Computed values

GaAs/AlP0.9375Sb0.0625 on GaAs(001) by HSE06+SOC → conduction band discontinuity ΔE_c (positive if higher in AlP0.9375Sb0.0625) -0.304 eV, valence band discontinuity ΔE_v (positive if higher in GaAs) 0.673 eV, calculated bandgap of GaAs 1.304 eV, calculated bandgap of AlP0.9375Sb0.0625 1.674 eV
interface of AlSb with In0.1875Ga0.8125As0.125Sb0.875, pseudomorphic on GaSb(110) by HSE06+SOC → conduction band discontinuity ΔE_c (positive if higher in In0.1875Ga0.8125As0.125Sb0.875) -0.641 eV, valence band discontinuity ΔE_v (positive if higher in AlSb) -0.404 eV, calculated bandgap of AlSb 1.433 eV, calculated bandgap of In0.1875Ga0.8125As0.125Sb0.875 0.388 eV
interface of InAlSb (In fraction 0.375) with InGaSb (In fraction 0.4375), pseudomorphic on In0.4375Ga0.5625Sb(001) by HSE06+SOC → conduction band discontinuity ΔE_c (positive if higher in In0.4375Ga0.5625Sb) -0.717 eV, valence band discontinuity ΔE_v (positive if higher in In0.375Al0.625Sb) -0.276 eV, calculated bandgap of In0.375Al0.625Sb 1.229 eV, calculated bandgap of In0.4375Ga0.5625Sb 0.236 eV
interface of KTaO3 with CaTiO3, pseudomorphic on SrTiO3(001) by a dielectric-dependent hybrid+SOC (remark: this method failed a lab check: barrier for electrons) → conduction band discontinuity ΔE_c (positive if higher in CaTiO3) 0.227 eV
interface of K0.5Na0.5NbO3 with CaZrO3, pseudomorphic on KTa0.25Nb0.75O3(001) by a dielectric-dependent hybrid+SOC (remark: this method failed a lab check: barrier for electrons) → conduction band discontinuity ΔE_c (positive if higher in CaZrO3) 2.723 eV
In0.0625Al0.9375As/Al0.5625Ga0.4375As on GaAs(001) by HSE06+SOC → conduction band discontinuity ΔE_c (positive if higher in Al0.5625Ga0.4375As) 0.215 eV, valence band discontinuity ΔE_v (positive if higher in In0.0625Al0.9375As) -0.182 eV, calculated bandgap of In0.0625Al0.9375As 1.923 eV, calculated bandgap of Al0.5625Ga0.4375As 1.956 eV
GaAs/Al0.5Ga0.5As on GaAs(001) by HSE06+SOC → conduction band discontinuity ΔE_c (positive if higher in Al0.5Ga0.5As) 0.362 eV, valence band discontinuity ΔE_v (positive if higher in GaAs) 0.290 eV, calculated bandgap of GaAs 1.304 eV, calculated bandgap of Al0.5Ga0.5As 1.956 eV; vs lab value: the interface of GaAs with Al0.5Ga0.5As: valence band offset = 0.21 eV (in size, optical)
interface of GaAs with AlAsP (P fraction 0.625), pseudomorphic on GaAs(110) by HSE06+SOC → conduction band discontinuity ΔE_c (positive if higher in AlAs0.375P0.625) -0.091 eV, valence band discontinuity ΔE_v (positive if higher in GaAs) 0.773 eV, calculated bandgap of GaAs 1.304 eV, calculated bandgap of AlAs0.375P0.625 1.986 eV
interface of In0.6875Al0.1875Ga0.125P with AlAs, pseudomorphic on GaAs(110) by HSE06+SOC → conduction band discontinuity ΔE_c (positive if higher in AlAs) -0.066 eV, valence band discontinuity ΔE_v (positive if higher in In0.6875Al0.1875Ga0.125P) 0.072 eV, calculated bandgap of In0.6875Al0.1875Ga0.125P 1.963 eV, calculated bandgap of AlAs 1.969 eV
interface of SiGe (Ge fraction 0.5625) with Si0.90625Ge0.0625Sn0.03125, pseudomorphic on Si0.25Ge0.75(001) by HSE06+SOC → conduction band discontinuity ΔE_c (positive if higher in Si0.90625Ge0.0625Sn0.03125) -0.379 eV, valence band discontinuity ΔE_v (positive if higher in Si0.4375Ge0.5625) 0.206 eV, calculated bandgap of Si0.4375Ge0.5625 0.855 eV, calculated bandgap of Si0.90625Ge0.0625Sn0.03125 0.682 eV
interface of In0.875Al0.125As0.5625P0.4375 with InGaAs (In fraction 0.5625), pseudomorphic on InP(001) by HSE06+SOC → conduction band discontinuity ΔE_c (positive if higher in In0.5625Ga0.4375As) -0.233 eV, valence band discontinuity ΔE_v (positive if higher in In0.875Al0.125As0.5625P0.4375) -0.202 eV, calculated bandgap of In0.875Al0.125As0.5625P0.4375 1.036 eV, calculated bandgap of In0.5625Ga0.4375As 0.601 eV
interface of Cd0.875Mg0.125S0.9375Se0.0625 with ZnS0.3125Se0.125Te0.5625, pseudomorphic on MgS0.1875Se0.8125(001) by HSE06+SOC → conduction band discontinuity ΔE_c (positive if higher in ZnS0.3125Se0.125Te0.5625) 0.794 eV, valence band discontinuity ΔE_v (positive if higher in Cd0.875Mg0.125S0.9375Se0.0625) -1.131 eV, calculated bandgap of Cd0.875Mg0.125S0.9375Se0.0625 2.261 eV, calculated bandgap of ZnS0.3125Se0.125Te0.5625 1.924 eV
interface of Si with Si0.75Ge0.21875Sn0.03125, pseudomorphic on Si(110) by HSE06+SOC → conduction band discontinuity ΔE_c (positive if higher in Si0.75Ge0.21875Sn0.03125) 0.010 eV, valence band discontinuity ΔE_v (positive if higher in Si) -0.373 eV, calculated bandgap of Si 1.123 eV, calculated bandgap of Si0.75Ge0.21875Sn0.03125 0.760 eV
interface of In0.75Al0.125Ga0.125P with In0.125Ga0.875As0.75P0.25, pseudomorphic on GaAs(001) by HSE06+SOC → conduction band discontinuity ΔE_c (positive if higher in In0.125Ga0.875As0.75P0.25) -0.062 eV, valence band discontinuity ΔE_v (positive if higher in In0.75Al0.125Ga0.125P) -0.356 eV, calculated bandgap of In0.75Al0.125Ga0.125P 1.795 eV, calculated bandgap of In0.125Ga0.875As0.75P0.25 1.377 eV
In0.8125Al0.1875As0.8125Sb0.1875/In0.9375Al0.0625As on GaSb(001) by HSE06+SOC → conduction band discontinuity ΔE_c (positive if higher in In0.9375Al0.0625As) -0.189 eV, valence band discontinuity ΔE_v (positive if higher in In0.8125Al0.1875As0.8125Sb0.1875) 0.096 eV, calculated bandgap of In0.8125Al0.1875As0.8125Sb0.1875 0.451 eV, calculated bandgap of In0.9375Al0.0625As 0.359 eV
interface of AlGaN (Al fraction 0.25) with AlGaN (Al fraction 0.4375), pseudomorphic on GaN(0001) by HSE06+SOC → conduction band discontinuity ΔE_c (positive if higher in Al0.4375Ga0.5625N) 0.236 eV, calculated bandgap of Al0.25Ga0.75N 3.683 eV, calculated bandgap of Al0.4375Ga0.5625N 4.003 eV
In0.4375Al0.5625As0.375Sb0.625/In0.6875Al0.3125As0.25Sb0.75 on InAs(001) by HSE06+SOC → conduction band discontinuity ΔE_c (positive if higher in In0.6875Al0.3125As0.25Sb0.75) -0.231 eV, valence band discontinuity ΔE_v (positive if higher in In0.4375Al0.5625As0.375Sb0.625) -0.272 eV, calculated bandgap of In0.4375Al0.5625As0.375Sb0.625 1.099 eV, calculated bandgap of In0.6875Al0.3125As0.25Sb0.75 0.596 eV
interface of AlSb with AlGaSb (Al fraction 0.6875), pseudomorphic on Al0.5625Ga0.4375Sb(001) by HSE06+SOC → conduction band discontinuity ΔE_c (positive if higher in Al0.6875Ga0.3125Sb) 0.004 eV, valence band discontinuity ΔE_v (positive if higher in AlSb) -0.142 eV, calculated bandgap of AlSb 1.505 eV, calculated bandgap of Al0.6875Ga0.3125Sb 1.366 eV
interface of β-Ga2O3 with β-AlIn0.25Ga0.75O3, pseudomorphic on β-AlIn0.25Ga0.75O3(−201) by a dielectric-dependent hybrid+SOC → conduction band discontinuity ΔE_c (positive if higher in β-AlIn0.25Ga0.75O3) 0.644 eV, calculated bandgap of β-Ga2O3 5.101 eV, calculated bandgap of β-AlIn0.25Ga0.75O3 5.769 eV
interface of CdSeTe (Te fraction 0.3125) with CdSeTe (Te fraction 0.5), pseudomorphic on CdSe0.6875Te0.3125(001) by HSE06+SOC → conduction band discontinuity ΔE_c (positive if higher in CdSe0.5Te0.5) 0.149 eV, valence band discontinuity ΔE_v (positive if higher in CdSe0.6875Te0.3125) -0.127 eV, calculated bandgap of CdSe0.6875Te0.3125 1.145 eV, calculated bandgap of CdSe0.5Te0.5 1.166 eV
interface of GaAsP (P fraction 0.125) with InGaP (In fraction 0.75), pseudomorphic on GaAs(001) by HSE06+SOC → conduction band discontinuity ΔE_c (positive if higher in In0.75Ga0.25P) -0.120 eV, valence band discontinuity ΔE_v (positive if higher in GaAs0.875P0.125) 0.334 eV, calculated bandgap of GaAs0.875P0.125 1.401 eV, calculated bandgap of In0.75Ga0.25P 1.615 eV
interface of AlGaP (Al fraction 0.5625) with AlP, pseudomorphic on GaP(110) by HSE06+SOC → conduction band discontinuity ΔE_c (positive if higher in AlP) -0.263 eV, valence band discontinuity ΔE_v (positive if higher in Al0.5625Ga0.4375P) 0.259 eV, calculated bandgap of Al0.5625Ga0.4375P 2.197 eV, calculated bandgap of AlP 2.193 eV
interface of InSb with InAlSb (In fraction 0.625), pseudomorphic on InSb(110) by HSE06+SOC → conduction band discontinuity ΔE_c (positive if higher in In0.625Al0.375Sb) 0.258 eV, valence band discontinuity ΔE_v (positive if higher in InSb) 0.093 eV, calculated bandgap of InSb 0.077 eV, calculated bandgap of In0.625Al0.375Sb 0.428 eV
interface of SrZrO3 with PbZrO3, pseudomorphic on BiSc0.25In0.75O3(001) by a dielectric-dependent hybrid+SOC (remark: this method failed a lab check: barrier for electrons) → conduction band discontinuity ΔE_c (positive if higher in PbZrO3) -1.094 eV